Computed values

## Sn3ZnS2Se2 (I4/mmm)
LAK results
remark: doubtful: it includes the strain energy of another functional's geometry
heat of formation: -0.33 eV per atom

## In6P2NAs3 (P31m)
PBE results
heat of formation: -0.11 eV per atom

## CGeSi14 (P-4m2)
r2SCAN results
heat of formation: 0.08 eV per atom

## Ga4SeS3 (P-3m1), ordered, space group P-3m1, 17% unlike pairs
PBE+D3(BJ) results
heat of formation: -0.68 eV per atom